formula; symmetry; method; theoretical min. direct gap [eV]
LaCN₂Br; P2₁/m; DFT-HSE06; 4.736